Simulation summary

compound	case	method	remark	result
bare β-Ga2O3(010)	band of the antisymmetric N-C stretch of CH3 bonded to N (mixed with the skeletal bend at Ga bonded to N and three O; one mode per cell) at the reacting site after the step SiMe3(NMe2) → SiMe3* + NMe2*, 1.4 nm² cell	r2SCAN+rVV10	such values missed their lab check in r2SCAN+rVV10; the product may have lower forms	harm. freq. 1032 1/cm
α-Ga2O3 (R-3c) doped with Si on 3.12% of the Ga sites (1.3×10²¹ cm⁻³)	neutral dopants in a periodic supercell, undoped r2SCAN lattice parameters, without SOC	HSE06 on r2SCAN geometries	not checked against measurements	E_F − E_C (undoped host with the same number of electrons in jellium) 1.335 eV
ZrO2 (polar orthorhombic, No. 29) doped with La on 3.12% of cation sites and H on 1.56% of anion sites	fully relaxed, single Zr31LaO63H SQS	r2SCAN+rVV10	-	La effective coordination number 7.0; mean bond length of lanthanum atoms 2.365 angstrom; Zr effective coordination number 6.7; mean bond length of zirconium atoms 2.146 angstrom; O effective coordination number 3.4; mean bond length of oxygen atoms 2.148 angstrom
indium zinc oxide (amorphous, 1 In per 3 Zn)	In atom (bonded to 5 O; 3.56 Å from the defect) at an O vacancy holding one H (charge -1; as H on metal; the missing O was bonded to 1 In and 3 Zn; nearest metals Zn at 1.3 Å, In at 2.0 Å, Zn at 2.1 Å, Zn at 2.3 Å and Zn at 3.1 Å)	r²SCAN	such values missed their lab check, which had only other elements; a learned potential made the glass; it may ionize in a larger cell; metals trap two of the electrons, and in HSE06 such forms are almost never as stable as charge +1	¹¹⁵In nuclear quadrupole coupling constant (C_Q) 124 MHz; EFG tensor asymmetry 0.53
AlN(10-10) with 1 ML of OH on Al and 1 ML of H on N (1 ML = one per top-layer atom of that element)	In atom (bonded to 3 C, and to O of the surface) of intact adsorbed InMe3, at a coverage of 1.08/nm²	HSE06 ΔSCF on r2SCAN+rVV10 geometries	its lab check passed, but had no case like this; the surface is metastable, as it has a lower form; its calibration, in a metal, may not carry over	In 3d5/2 binding energy (referenced to the vacuum level of the adsorbate-free surface, calibrated to one measured line) 448.59 eV
a-InGaZnO4	H atom (neighbours Zn at 1.68 Å (which has 3 O), In at 1.99 Å (4 O); nearest O at 2.80 and 2.90 Å) at an O vacancy holding one H (charge -1; as H on metal; the missing O was bonded to 3 In and 1 Zn; nearest metals In at 1.7 Å, Zn at 1.7 Å, In at 2.1 Å, In at 2.5 Å and Ga at 3.6 Å)	HSE06 on r2SCAN geometries	such values missed their lab check, which had only other elements; a learned potential made the glass; it may ionize in a larger cell; metals trap two of the electrons, and in HSE06 such forms are almost never as stable as charge +1	²H quadrupolar coupling constant (C_Q) 0.046 MHz; EFG tensor asymmetry 0.53
zinc-blende BN	B_{N}, charge -1, spin 1/2, about C3v symmetry, nucleus: N with 4 B at 1.56 Å, 5.04 Å from the atom with the most spin, mean of 3 alike	PBEsol on HSE06 geometries	-	isotropic ¹⁴N hfcc 0.92 MHz; dipolar hyperfine coupling T of ¹⁴N (A∥ = A_iso + 2T) 0.28 MHz; ¹⁴N quadrupole coupling constant e²qQ/h -0.10 MHz; Voronoi atomic spin population ρ 0.004 electrons
amorphous InGaZnO_x (In/Ga/Zn molar ratio 4/1/1)	In atom (bonded to 5 O; 3.48 Å from the defect) at an O vacancy with one H 4.0 Å away (charge -1; as H on metal; the missing O was bonded to 4 In; the metals nearest to the vacant site are In at 1.7 Å, In at 1.9 Å, In at 2.0 Å, Zn at 3.7 Å and Ga at 3.8 Å)	HSE06 on r2SCAN geometries	such values missed their lab check, which had only other elements; a learned potential made the glass; metals trap two of the electrons, and in HSE06 such forms are almost never as stable as charge +1	¹¹⁵In nuclear quadrupole coupling constant (C_Q) 298 MHz
clean Mo(110) surface	Cl atom (bonded to W, and to Mo of the surface; one of 2 alike) of intact adsorbed WCl5, at a coverage of 0.89/nm²	r2SCAN ΔSCF on r2SCAN+rVV10 geometries	not checked against measurements; at best metastable, as a reacted form is lower	ΔBE(Cl 2p3/2) vs. Cl bonded to H in HCl(g) (adsorbate-free surface work function Φ added) -4.01 eV; Cl 2p3/2 BE shift, initial-state part (adsorbate-free surface WF added, reference: Cl bonded to H in gas-phase HCl) 0.28 eV; Cl 2p3/2 BE shift due to final-state effects, referenced to Cl bound to H in HCl vapor (WF of the adsorbate-free surface added to the BE) -4.29 eV
the reaction Rh(PF3)* → Rh* + PF3* on Al/Rh-terminated RhAl(110) precovered with 4.0 Al(CH3) per nm²	1.01 nm² cell	rev-vdW-DF2	this method puts whole depositions too far uphill	reaction energy for separately adsorbed reactants and products -0.26 eV
bare a-HfO2	reacted HfCl4 (split into Cl3Hf (on Hf and O) and Cl (on Hf)), at a coverage of 0.84/nm²	r2SCAN on r2SCAN+rVV10 geometries	one small patch, and a learned potential made the glass; other products may be lower	change in vacuum level on adsorption (after minus before) 0.93 eV
HfO2 (amorphous) contacted on both sides by TiN(001)	N atom (bonded to 4 Ti at 2.05 to 2.12 Å and 1 Hf at 2.17 Å; 2.2 Å from the defect's centre; in the electrode's outer plane) at a Ti vacancy (in the electrode's outer plane) in a stack	r²SCAN	one small model of the interface; the stack has a lower, rebuilt form	q_Bader(N) in the ground state -1.74 e
substitutional lithium on an iridium site in a-Ir45Ta55	average over sites	r²SCAN	this method missed its lab check; a learned potential made the glass; only 1 site gave a value; sites were chosen for an easy hop of the host's atom	Q − Q_self for the vacancy hop, with Ir as the self-diffusing atom (barrier difference less binding) 0.17 eV
decomposition of surface-bound HCHO to surface-bound CH2 and O on Ru(0001) with 5.9 coadsorbed CH3 per nm²	slab cell with a surface area of 1.02 nm²	rev-vdW-DF2	not checked against measurements	reaction energy for separately adsorbed reactants and products -0.92 eV
gallium zinc oxide (amorphous, 5 Ga per 1 Zn)	O atom (neighbours Ga at 1.89 Å (which has 4 O), Ga at 1.90 Å (4 O), Ga at 2.02 Å (5 O), Ga at 2.05 Å (5 O); 3.69 Å from the defect) at an O vacancy (charge +2; the missing O was bonded to 3 Ga; nearest metals Ga at 1.8 Å, Ga at 1.9 Å, Ga at 2.6 Å, Ga at 3.2 Å and Ga at 3.3 Å), broadening of 1 eV, energy axis shifted so the ZnO peak matches experiment	LAK with a full core hole on r2SCAN geometries	such values missed their lab check; a learned potential made the glass; includes a lasting rearrangement of the glass	onset energy of the oxygen K-edge NEXAFS spectrum at the 0.25 Mb level 533.53 eV; O K-edge XAS centroid (528–548 eV) 538.93 eV; oxygen K-edge absorption peak energy (1st of 3 peaks) 536.0 eV; absorption peak position E_peak at the O K edge (peak 2 of 3) 537.9 eV; energy of the 3rd of 3 peaks in the O K-edge XAS spectrum 540.3 eV
indium gallium oxide (amorphous, 1 In per 1 Ga)	O atom (bonded to 3 In and 1 Ga; 3.16 Å from the defect) at an O vacancy (charge +2; the missing O was bonded to 2 In and 1 Ga; nearest metals In at 2.3 Å, In at 2.4 Å, Ga at 3.3 Å, In at 3.4 Å and In at 3.6 Å)	LAK on r2SCAN geometries	such values missed their lab check; a learned potential made the glass	¹⁷O C_Q -1.22 MHz
amorphous InGaZnO_x (In/Ga/Zn molar ratio 3/2/1)	O atom (bonded to 3 In and 1 Zn; 2.98 Å from the defect) at an O vacancy (charge +2; the missing O was bonded to 1 In and 2 Ga; nearest metals Ga at 1.7 Å, In at 2.3 Å, Ga at 2.9 Å, Ga at 3.0 Å and In at 3.5 Å)	HSE06 on r2SCAN geometries	such values missed their lab check; a learned potential made the glass; the sign means little, as η is near 1	¹⁷O C_Q -2.08 MHz
amorphous In-Zn oxide (In:Zn = 1:2)	O atom (bonded to 2 In and 1 Zn; 1.65 Å from the defect) at interstitial H (charge +1; as a hydroxyl; nearest metals Zn at 2.2 Å, Zn at 2.5 Å, In at 2.6 Å, In at 2.6 Å and In at 2.8 Å)	HSE06 on r2SCAN geometries	such values missed their lab check; a learned potential made the glass	¹⁷O C_Q 3.85 MHz
substitutional zinc on an ruthenium site in a-Ru70Ta30	average over sites	r²SCAN	not checked against measurements; a learned potential made the glass; sites were chosen for an easy hop of the host's atom	attractive interaction energy with a neighbouring Ru vacancy (negative if repulsive) 0.19 eV; vacancy-mediated migration barrier into an adjacent Ru vacancy 0.21 eV
gas-phase reaction between AlH(CH3)2 and atomic Br yielding AlH(CH2)(CH3) and HBr by abstraction	-	ωB97M-V//ωB97X-D3(BJ)	-	κ_Eckart (highest TS, 100 °C) 1; κ_Eckart (highest TS, 200 °C) 1; κ_Eckart (highest TS, 300 °C) 1; κ_Eckart (highest TS, 400 °C) 1
WZ Al0.86B0.14N(0001) between Mo-terminated MoN(0001) plates with no voltage across them	t = 8 cation planes, ordered alloy with the scarcer cation in zigzag chains, MoN (NiAs structure) with in-plane lattice set to the film's, uniformly polarized	PBEsol on r2SCAN+rVV10 geometries	not checked against measurements; the electrode is strained by up to 6.4%; an interface reacted	out-of-plane electric field in the film (negative when opposite to the polarization) 1.0 MV/cm
substitutional gold on an palladium site in a-Pd80Si20	average over sites	PBEsol on r2SCAN geometries	not checked against measurements; a learned potential made the glass; sites were chosen for an easy hop of the host's atom	attractive interaction energy with a neighbouring Pd vacancy (negative if repulsive) 0.04 eV; vacancy-mediated migration barrier into an adjacent Pd vacancy 0.21 eV
adsorbate-free rutile GeO2(110)	etch step COF2(g) → COF (on 1 O) + F (on 1 Ge) (COF2 breaking its C-F bond), A_cell = 1.07 nm²	HSE06-D3(BJ)//r2SCAN+rVV10	not checked against measurements; sensitive to the slab's thickness	E_ads of the reactant (negative if bound) -0.68 eV; energy of the product state with respect to the non-interacting reactants -1.50 eV
unpassivated (10-10) face of wurtzite ZnO	ordered monolayer of the amine C12H27N (R-NH2 → RNH2*, R = dodecyl)	r2SCAN+rVV10 on rev-vdW-DF2 geometries	not checked against measurements; a small difference, which magnifies errors	differential reaction energy per molecule from 2.98 to 3.98 molecules/nm² (negative = favorable) -1.9 eV; differential reaction energy per molecule from 3.98 to 4.47 molecules/nm² (negative = favorable) -1.9 eV